formula, symmetry, method, result
SiN, Cmc21, r2SCAN, mean LO-phonon energy ELO 106 meV
orthorhombic LiCu4Br5, Imm2, r2SCAN, mean LO-phonon energy ELO 23 meV
BaRh2Ge4S6, Pbca, r2SCAN, mean LO-phonon energy ELO 28 meV; clamped-ion dielectric constant ε∞ for polaron modeling 10.20; ε_static (polaron model input) 17.3
tetragonal lead molybdate (PbMoO4), I41/amd, r2SCAN, mean LO-phonon energy ELO 33 meV
rhombohedral cesium germanium bromide, -, r2SCAN+rVV10, mean LO-phonon energy ELO 20 meV; ε_static (polaron model input) 13.8